First-principles data

PET-OMat-S (machine-learned potential) gives neutral V_N (site 1 of 4) in scandium aluminum nitride ScAl₅N₆ (R3) (24-atom supercell, referenced to the pure elements) a formation energy of 4.59 eV.

DFT (LDA) gives neutral V_Ge (site 1 of 4) in Ge₄S₂SeTe (Pm) (32-atom supercell, referenced to the pure elements) (remark: doubtful: it includes the strain energy of another functional's geometry) a formation energy of 1.30 eV.

DFT-PBE gives neutral Asᵢ in ordered GaP₀.₅As₀.₅ (P3m1) (36-atom supercell, referenced to the pure elements) (remark: doubtful: it includes the strain energy of another functional's geometry) a formation energy of 3.83 eV.

GFN1-xTB (tight binding) predicts that neutral V_Si in hexagonal diamond Si (36-atom supercell, referenced to the pure elements) has a formation energy of 2.71 eV. Measurements on Si (Fd-3m) find a vacancy formation energy of 3.6 eV (EPR).

DFT-PBEsol predicts that neutral Ca_Sb (site 1 of 3) in calcium gold silver antimonide Ca₂AuAgSb₄ (P4̄m2) (32-atom supercell, referenced to the pure elements) has a formation energy of -0.40 eV.

DFT-PBEsol gives neutral V_C (next to 4 Si) in ordered Sn₀.₅Si₀.₅C (P3m1) (32-atom supercell, referenced to the pure elements) a formation energy of 2.82 eV.

MACE-MPA-0 (machine-learned potential) predicts that neutral Se_Mo (next to 3 Se and 3 Te) in ordered MoSe₀.₅Te₁.₅ (P3m1) (24-atom supercell, referenced to the pure elements) (remark: doubtful: it includes the strain energy of another functional's geometry) has a formation energy of 3.31 eV.

DFT (LDA) gives neutral V_Ti (site 2 of 2) in ordered Zr₀.₅Ti₀.₅N (Cmmm) (32-atom supercell, referenced to the pure elements) (remark: doubtful: it includes the strain energy of another functional's geometry) a formation energy of 3.93 eV.

DFT-PBE gives a neutral Hf vacancy in HfPd2 (I4/mmm) (under +2.4% of biaxial strain in the (001) plane, 27-atom cell, Pd-rich) a formation energy of 2.05 eV.

MACE-MPA-0 (machine-learned potential) predicts that neutral V_C in Si₂COS (Cc) (30-atom supercell, referenced to the pure elements) has a formation energy of 0.80 eV.

MACE-MPA-0 (machine-learned potential) predicts that neutral V_Se (site 3 of 3) in WMoSSe₃ (Pmn2₁) (24-atom supercell, referenced to the pure elements) (remark: doubtful: it includes the strain energy of another functional's geometry) has a formation energy of 2.61 eV.

PET-OMat-S+D3(BJ) (machine-learned potential) predicts that neutral Y_La in lanthanum yttrium oxide LaYO₃ (P3m1) (referenced to the elemental phases, 30 atoms per supercell, biaxial ε∥ = +2% in (0001)) has a formation energy of -0.24 eV.